Calculated properties

Q: What does r2SCAN+rVV10 give for AuSn(10-10) deposited on CaS(100) (remark: this method failed a lab check: work of separation)?
A: The ideal work of separation is 0.455 J/m^2.

Q: What does r2SCAN+rVV10 give for R-3c AlF3(01-12) on R-3c TeO3(01-12)?
A: The ideal work of separation is 2.42 J/m^2, the minimum interfacial distance is 1.82 Å and the interface dipole Δ is 0.700 eV.